Simulation summary

At the r2SCAN+D3(BJ) level, SnGeSe4 (C2/c) shows a theoretical band gap of 0.5 eV.
At the LAK level, RbCdBiBr2Cl4 (C2, #5) (remark: doubtful: it includes the strain energy of another functional's geometry) shows a formation energy of -1.5 eV per atom.
At the HSE06 level, the Al2SbBi(110) surface (I-42d, #122) (8.8 Å film) shows an ionization energy of 5.0 eV.
At the r²SCAN level, Cl replacing Se (ClSe) in Y2PdSe (R-3m, #166) (1 in 7) (remark: doubtful: the cells may differ in a second way, such as a distortion that only some of them made, so their differences needn't come from the stated change) shows a mean distance from the doped site to its 6 nearest neighbours of 3.123 Å.
According to LDA, S replacing N (SN) in Ti4C3N (Pm-3m, #221) (1 in 4) has a density of states within about 0.4 eV of the Fermi level of 0.282 states/eV per atom.
At the PBEsol level, a neutral O self-interstitial (O_{i}) in NiTeO4 (P-1, #2) (36-atom cell, from the pure elements) (remark: doubtful: it relaxed to a cell whose proportions differ from the given one's by over 8%) shows a formation energy of 2.7 eV.
At the r²SCAN level, the Y5TiN6(010) surface (C2/m, #12) (15.1 Å film) shows a work function of 2.8 eV.
According to PBEsol, BaInBi4 (F-43m, #216) has a reflectance at 589 nm of 68.23 %, a refractive index at 589 nm of 2.289, an extinction coefficient at 589 nm of 4.243, a refractive index at 193 nm of 0.599 and an extinction coefficient at 193 nm of 1.885.
According to MS-B86bl, Zr4GaC3 (P6_3/mmc, #194) has a density of states within about 0.4 eV of the Fermi level of 0.226 states/eV per atom.
At the HSE06 level, the TaFe2Pt(100) surface (I-4m2, #119) (5.6 Å film) shows a magnetic moment of 1.3 μB per atom.
At the PBEsol level, the (11-20) surface of BaPdSbO6 (P312) (10.5 Å film) shows an ionization energy of 6.6 eV.
According to r2SCAN+SOC, the KSmF4(001) surface (Pnma, #62) (7.7 Å film) has an electron affinity of 4.1 eV.
According to PBEsol, the ScCoC2(100) surface (P4/nmm, #129) (5.0 Å film) has a theoretical band gap of 0.0 eV.
At the PBEsol level, the Ca2Mg6Y(11-20) surface (P6/mmm, #191) (13.6 Å film) shows a surface energy of 0.9 J/m².
According to HSE06, wolframite-type indium orthovanadate has a theoretical band gap of 3.1 eV.
At the PBEsol level, Ba2ZnBiSb (Cmc2_1, #36) shows a formation energy of -0.8 eV per atom.
At the HSE06 level, K2BaMo2O8 (R-3m, #166) shows a theoretical widest gap near the Fermi level of 5.952 eV and a theoretical gap between filled and empty levels of 5.952 eV.
At the HSE06 level, the Fe7Ir(100) surface (I4/mmm, #139) (10.1 Å film) shows a theoretical band gap of 0.0 eV.
At the r²SCAN level, In substituting for Ag in Co4AgAl5 (P4/mmm) (1 in 4) shows a substitution energy of 1.0 eV.
According to r2SCAN+rVV10, Zn replacing As (ZnAs) (6-fold site) in α-diarsenic tritelluride (1 in 12) (remark: doubtful) has a substitution energy of -0.2 eV.
At the r2SCAN+SOC level, Ta2Rh3 (Fdd2, #43) (remark: doubtful: it includes the strain energy of another functional's geometry) shows a formation energy of -0.5 eV per atom.
At the HSEsol level, neutral Fe on the Cr site (FeCr) (site 2 of 2) in MgFeCr4O8 (Imm2, #44) (28-atom cell) shows a net spin moment of the cell of 6 μB and a largest spin moment on one atom of 4.122 μB.
At the r²SCAN level, a neutral H interstitial in YInSe2 (R-3m) (28-atom cell) shows a largest shift of a host atom of 0.403 Å.
According to r2SCAN+SOC, Ta replacing Zr (TaZr) (site 1 of 2) in Zr3Ir2NiZnAl2 (Cm, #8) (1 in 9) (remark: doubtful: it includes the strain energy of another functional's geometry) has a substitution energy of 0.9 eV.